* Ba2MgB2S6 (C2/m): hybrid DFT (HSE06) calculated minimum direct band gap 2.77 eV, calculated energy gap including spin-orbit interaction 2.72 eV